Calculated properties

polar orthorhombic (Pca21) HfO$_{2}$ with In on 6.25% of the cation sites and compensating vacancies on 1.56% of the O sites, zero external stress, one special quasi-random Hf$_{30}$In$_{2}$O$_{63}$ cell, domain-wall-free switching with interchange of the spacer and polar layers; DFT (LDA) (remark: not checked against measurements); energy difference between the reversed and initial states at fixed dopant positions: 10.0 meV per formula unit; P$_{s}$ = ΔP/2 along the c axis: 52.9 μC/cm²
the gas-phase protolysis Ir(EtCp)(cod) + HCl → Ir(cod)Cl + EtCpH, EtCpH: 1-ethylcyclopentadiene, cod: 1,5-cyclooctadiene; PBE0-D3(BJ)//ωB97X-D3(BJ) (remark: the same calculation in ωB97M-V missed its lab check on activation energies; the saddle lies below the separated products); ΔH‡ (298 K, singlet path, vs. separated reactants): 85.9 kJ mol⁻¹
Sb in place of one Si atom 2.7 Å below the Si-terminated IrSi(011) surface, axes b < a < c; RPBE on rescaled rev-vdW-DF2 geometries (remark: the same calculation in rev-vdW-DF2 missed its lab check on pure metals); ΔE$_{sub}$ (Sb from SbH$_{3}$(g) − 3/2 H$_{2}$(g), Si to Si(s)): 0.55 eV
H-covered InP(110) at a coverage of 8.2 H atoms/nm², starting from the clean surface, 1.47 nm² slab cell; r2SCAN+rVV10 (remark: from a provisional projection); ⟨ICOHP⟩ of H–P bonds, added H bound to 1 P: -6.44 eV; mean H-P bond order (ICOBI) for added H bonded to 1 P: 0.96
adsorbate-free Co(0001), surface Co atom (bonded to 9 Co, and to C and Pt of the adsorbate; 0.2 Å above the adsorbate-free surface's top heavy atom; one of 2 alike) beside reacted Pt(MeCp)Me3 (split into C7H10Pt (on Co) and 2 × CH3 (on Co)), surface coverage 1.19 nm⁻²; r2SCAN on r2SCAN+rVV10 geometries (remark: other products may be lower); Bader atomic charge q(Co) in the electronic ground state: 0.13 e; Bader charge on core-ionised Co, counting the hole's positive charge: 0.02 e; m$_{spin}$ at the Co site (ground state): 1.69 μB; local spin moment of Co in the presence of the core hole: 0.37 μB; spread of the Co 2p3/2 initial-state shifts across like atoms (highest minus lowest): 0.09 eV
electron-impact ion-pair formation from gas-phase RhBr$_{3}$ giving RhBr$_{2}$⁺ and Br⁻; r2SCAN-D4//ωB97X-D3(BJ) (remark: not checked against measurements; a ground state's spin is unsure); 0 K thermochemical threshold energy: 8.03 eV
amorphous Al2O3 with 7.2 OH per nm², H2 adsorbed on a full inhibitor layer of bis(dimethylamino)dimethylsilane (bound by SiMe2(NMe2)2 + H* → SiC4H12N* + C2H7N; 1.8 per nm²), 1.11 nm² cell; optB88-vdW//r2SCAN+rVV10 (remark: r2SCAN+rVV10 missed its lab check on layers' densities and losses; one patch of a glass that a learned potential made; the slab has a lower form); adsorption energy for molecular (undissociated) adsorption, negative if favorable: -0.11 eV
Ta at the (11$\bar{2}$4)[1$\bar{1}$00] symmetric tilt grain boundary in hcp Ru, replacing Ru, 3.1 solute atoms per nm²; r2SCAN + Landauer transport (remark: this method missed its lab check on pure metals' clean boundaries; may not be converged); ΔRA relative to the clean boundary: -0.014 fΩ m²; Sharvin-corrected specific resistance: 0.729 fΩ m²; average reflection probability R: 56.2 %; ballistic Landauer conductance per unit area: 0.7714 ×10¹⁵ S/m²